Computed values

According to DFT (r2SCAN), MgRu2O6 (P42/mnm) has a volume of 10.6 Å³/atom.
According to DFT (r2SCAN), ZnIr2Ti (Fm-3m, no. 225) has a modulus of elasticity in shear of 119 GPa and a Young's modulus (Y) of 308 GPa.
According to DFT (r2SCAN), PdNiSi(21-31) (P-62m, no. 189) (treated as non-magnetic) has a surface formation energy of 1.84 J/m^2.
According to r2SCAN+rVV10, ordered K0.5Na0.5SbSeS (P1, no. 1) has a modulus of elasticity in shear of 7 GPa and a Young's modulus (Y) of 19 GPa.